compound & space group & case & functional & mean V–neighbor distance (6 nearest neighbors) [Å] \\
\hline
NbV3Se10 & P1 & - & GGA-PBEsol & 2.441 \\
NbVN2 & Pmm2 & 3 + 3 superlattice & GGA-PBEsol & 2.102 \\